AM05 predicts that calcium magnesium silicide in No. 129 has a DOS near EF (about ±0.2 eV) of 0.121 states/eV per atom. LDA (VWN) gives NiRh₄ in No. 87 (under 10 GPa) a DOS near EF (about ±0.2 eV) of 1.436 states/eV per atom. AM05 gives W8NbMo in P-1 (-3% biaxial strain in the (001) plane) a DOS near EF (about ±0.2 eV) of 0.450 states/eV per atom. r2SCAN predicts that Ag₃Cu₃Mo₂ in No. 38 (in the unit cell of Mo₂Ru₃Ag₃) has a DOS near EF (about ±0.2 eV) of 0.893 states/eV per atom. r²SCAN+rVV10 gives TiRu5Si4 in P4/mmm a DOS near EF (about ±0.2 eV) of 0.221 states/eV per atom. r²SCAN-L predicts that Cu₃RhTi₄ in No. 99 has a DOS near EF (about ±0.2 eV) of 0.662 states/eV per atom. HSE06 predicts that CuLuSi in No. 186 ((0001)-plane biaxial strain: +3%) has a DOS near EF (about ±0.2 eV) of 0.099 states/eV per atom, a strain energy of 18.95 meV atom⁻¹ and an avg. in-plane stress (+ = tension) of 5.769 GPa. optB86b-vdW gives Fe₂Ge₂La in No. 139 (+1.6% uniaxial strain parallel to [100]) a DOS near EF (about ±0.2 eV) of 0.730 states/eV per atom. SCAN+rVV10 gives TaRh2Zn in I4/mmm a DOS near EF (about ±0.2 eV) of 0.279 states/eV per atom and a mean carrier speed at the Fermi energy of 7.079 10⁵ m/s. r²SCAN+rVV10 gives As₂Co₂Zr in No. 139 a DOS near EF (about ±0.2 eV) of 0.359 states/eV per atom, a degree of spin polarisation around EF of -14.85 % and a largest on-site spin moment of 0.768 μB. PBEsol predicts that PdV₂ in No. 129 (under 4 GPa) has a DOS near EF (about ±0.2 eV) of 0.866 states/eV per atom. HSE06 predicts that InRh₂Ti in No. 225 (in the unit cell of MgRh₂In) has a DOS near EF (about ±0.2 eV) of 0.617 states/eV per atom and a mean carrier speed at the Fermi energy of 3.640 10⁵ m/s. PBEsol gives Sn3Pb2Si3 in Amm2 (at 3 GPa) a DOS near EF (about ±0.2 eV) of 0.140 states/eV per atom. HISS+SOC gives Al₃AuCa₃Ge₂ in No. 189 a DOS near EF (about ±0.2 eV) of 0.099 states/eV per atom. r2SCAN gives B2 RhAl in Pm-3m (-1% biaxial strain in the (110) plane) a DOS near EF (about ±0.2 eV) of 0.259 states/eV per atom, a mean carrier speed at the Fermi energy of 5.905 10⁵ m/s, a strain energy of 3.470 meV atom⁻¹ and an avg. in-plane stress (+ = tension) of -4.330 GPa. HSE06 predicts that trinickel silicide in No. 225 has a DOS near EF (about ±0.2 eV) of 0.427 states/eV per atom and a mean carrier speed at the Fermi energy of 7.199 10⁵ m/s. PBEsol gives Au₂BaIn₂ in No. 139 a DOS near EF (about ±0.2 eV) of 0.595 states/eV per atom, an arithmetic mean of the Voigt and Reuss shear moduli of 19.77 GPa, an aggregate Young's modulus Y (VRH) of 53.89 GPa, a stiffness matrix element C11 of 87.19 GPa, a stiffness matrix element C12 of 46.49 GPa and a stiffness matrix element C13 of 59.20 GPa. HSE06 predicts that CNNb₃Ta in No. 8 has a DOS near EF (about ±0.2 eV) of 0.459 states/eV per atom. r2SCAN gives ScAgGa in P-6m2 (+1.5% uniaxial strain along [1-100]) a DOS near EF (about ±0.2 eV) of 0.691 states/eV per atom, a mean carrier speed at the Fermi energy of 4.358 10⁵ m/s, a strain energy of 1.961 meV atom⁻¹ and an axial stress under uniaxial loading (tensile positive) of 2.239 GPa. PBEsol gives AlNiZn in No. 131 (in the unit cell of NiZnGa) a DOS near EF (about ±0.2 eV) of 0.373 states/eV per atom, a largest on-site spin moment of 0.000 μB, a Drude plasma energy ħω_p averaged over directions of 6.444 eV, a bare in-plane plasma frequency ωp,ab of 7.003 eV, a c-axis unscreened plasma energy of 5.144 eV and a ρ0λ averaged over transport directions of 9.955 10⁻¹⁶ Ω m². AM05 predicts that AlCe₃N in No. 221 has a DOS near EF (about ±0.2 eV) of 2.182 states/eV per atom, a degree of spin polarisation around EF of 31.98 % and a largest on-site spin moment of 0.493 μB. r2SCAN predicts that Cu₂PbS₄Zn in No. 121 has a DOS near EF (about ±0.2 eV) of 0.265 states/eV per atom. LDA gives C₂Ge₃Sn in No. 156 (under 2.5 GPa) a DOS near EF (about ±0.2 eV) of 0.166 states/eV per atom. r²SCAN+rVV10 predicts that HfV2S4Se2 in P-3m1 has a DOS near EF (about ±0.2 eV) of 0.339 states/eV per atom, a degree of spin polarisation around EF of 85.09 %, an arithmetic mean of the Voigt and Reuss shear moduli of 13.16 GPa, an aggregate Young's modulus Y (VRH) of 35.26 GPa, a stiffness matrix element C11 of 88.36 GPa and a stiffness matrix element C12 of 65.01 GPa. HSE06 gives Cr3Si-type Nb₃Si ((001)-plane biaxial strain: +3%) a DOS near EF (about ±0.2 eV) of 0.858 states/eV per atom. HSE06 predicts that Mo₃S₅Te in No. 156 has a DOS near EF (about ±0.2 eV) of 0.217 states/eV per atom. r²SCAN+SOC gives SiTaZr in No. 74 a DOS near EF (about ±0.2 eV) of 0.658 states/eV per atom. r2SCAN predicts that IrNiP₂Sr in No. 119 (in the unit cell of CaIrNiP₂) has a DOS near EF (about ±0.2 eV) of 0.617 states/eV per atom, a Drude plasma energy ħω_p averaged over directions of 3.367 eV, a bare in-plane plasma frequency ωp,ab of 2.970 eV, a c-axis unscreened plasma energy of 4.047 eV, a ρ0λ averaged over transport directions of 16.97 10⁻¹⁶ Ω m² and a ρ0λ within the basal plane of 20.14 10⁻¹⁶ Ω m². r²SCAN+rVV10 gives AgTi4 in I4/mmm (+1.5% shear strain between [100] and [001]) a DOS near EF (about ±0.2 eV) of 1.199 states/eV per atom, a strain energy of 0.843 meV atom⁻¹ and a shear stress of 1.087 GPa. r2SCAN predicts that Pt₂Ti in No. 71 has a DOS near EF (about ±0.2 eV) of 0.579 states/eV per atom and a mean carrier speed at the Fermi energy of 4.473 10⁵ m/s. HSE06+D3(BJ) predicts that ZrPt2SSe5 in P3m1 has a DOS near EF (about ±0.2 eV) of 0.097 states/eV per atom. r2SCAN predicts that Ga₇Hf in No. 225 has a DOS near EF (about ±0.2 eV) of 0.445 states/eV per atom.